Simulation summary

With PBEsol, we obtain for diffusion of the pair of substitutional Cl and a vacancy on Al sites along the Σ5 (310)[001] symmetric tilt grain boundary in CsCl-type RhAl (remark: not checked against measurements) an energy of the defect at the boundary minus that of the same defect in bulk RhAl of -2.48 eV.

Calculations on an O atom (bonded to 1 Ga and 3 Zn; 2.52 Å from the defect) at interstitial H (charge -1; as H on metal; nearest metals Zn at 1.7 Å, In at 1.8 Å, Zn at 2.7 Å, Zn at 2.8 Å and Zn at 3.0 Å) in amorphous InGaZnO_x (In/Ga/Zn molar ratio 2/1/3) with LAK on r2SCAN geometries (remark: such values missed their lab check; a learned potential made the glass; usually not the lowest form at this charge; includes a lasting rearrangement of the glass; the sign means little, as η is near 1) yield a ¹⁷O QCC (C_Q) of 1.98 MHz.

Calculations on N_O with added H near the a-Al2O3/a-InGaZn4O7 interface (0.3 Å into the amorphous Al2O3 from interface 1) with HSE06 (remark: one site in one model; this method missed its lab check) yield an isotropic part of the 14N hyperfine tensor at the atom with the largest spin, charge state -1 of 20.2 MHz.

Calculations on the reaction CHCHCCH(O)CH2CH2CC* → CCHCCH(O)CH2CH2CC* + H* on Ir(100) with rev-vdW-DF2 (remark: not checked against measurements) yield a ΔE_rxn (species adsorbed separately) of 0.32 eV.